{"formula": "InZr₃N₂", "sg": "P6₃/mmc, no. 194", "xc": "DFT-r2SCAN", "λ_e-ph": 0.69, "share of the total EPC constant due to the three lowest-frequency phonon branches [%]": 5, "T_c [K]": 6.4, "anisotropic superconducting transition temperature [K]": 7.3, "McMillan superconducting critical temperature [K]": 7.2, "Allen-Dynes superconducting critical temperature [K]": 7.4}
{"formula": "cubic lutetia", "case": "valence-band holes", "xc": "r2SCAN with spin–orbit coupling", "absolute Seebeck coefficient S(T = 300 K) at doping level N = 1e+18 cm⁻³ [μV K⁻¹]": 624, "absolute Seebeck coefficient S(T = 300 K) at doping level N = 1e+19 cm⁻³ [μV K⁻¹]": 427, "absolute Seebeck coefficient S(T = 300 K) at doping level N = 1e+20 cm⁻³ [μV K⁻¹]": 239, "absolute Seebeck coefficient S(T = 300 K) at doping level N = 1e+21 cm⁻³ [μV K⁻¹]": 90}
{"formula": "MnCo₄Ga₃", "sg": "Pmmm, no. 47", "xc": "DFT-PBEsol", "current-weighted carrier mean free path ℓ (300 K) [nm]": 13, "current polarization (j_maj − j_min)/(j_maj + j_min) [%]": -10}
{"formula": "SrBe₃O₄", "sg": "P-62c, no. 190", "xc": "DFT-r2SCAN", "heat of formation [eV per atom]": -2.99}
{"formula": "Lu₃ScO₆", "sg": "R-3, no. 148", "case": "valence-band holes", "xc": "r2SCAN with spin–orbit coupling", "remark": "The holes are so heavy that they may hop rather than move in bands, which the calculation assumes", "absolute Seebeck coefficient S(T = 600 K) at doping level N = 1e+18 cm⁻³ [μV K⁻¹]": 824, "absolute Seebeck coefficient S(T = 600 K) at doping level N = 1e+19 cm⁻³ [μV K⁻¹]": 626, "absolute Seebeck coefficient S(T = 600 K) at doping level N = 1e+20 cm⁻³ [μV K⁻¹]": 428, "absolute Seebeck coefficient S(T = 600 K) at doping level N = 1e+21 cm⁻³ [μV K⁻¹]": 232}
{"formula": "diindium tritelluride", "sg": "Cc, no. 9", "xc": "HSE06 with spin–orbit coupling", "Seebeck coefficient along the maximum-conductivity direction at zero doping and T = 600 K [μV K⁻¹]": -233, "Seebeck coefficient along the maximum-conductivity direction at zero doping and T = 900 K [μV K⁻¹]": -97, "Seebeck coefficient α without doping (second most conductive axis, T = 600 K) [μV K⁻¹]": -633, "Seebeck coefficient α without doping (second most conductive axis, T = 900 K) [μV K⁻¹]": -418, "intrinsic thermopower along the third most conductive direction at 600 K [μV K⁻¹]": -760, "intrinsic thermopower along the third most conductive direction at 900 K [μV K⁻¹]": -560}
{"formula": "La4YN5", "sg": "I4", "case": "at 300 K", "xc": "DFT-r2SCAN", "κ_ph [W/mK]": 3.8, "lattice contribution to thermal conductivity in the isotopically pure limit [W/mK]": 3.8, "κ_ph with boundary scattering for 100 nm grains [W/mK]": 3.2, "lattice contribution to the thermal diffusivity [mm²/s]": 1.9, "C_V [MJ/(m³ K)]": 2.05, "heat-capacity-weighted anharmonic linewidth (% of frequency)": 4.9}
{"formula": "Cu₂CoSiO₅", "sg": "C2/m, no. 12", "xc": "r2SCAN+U", "remark": "without LO-TO splitting", "top zone-centre optical mode [cm-1]": 965}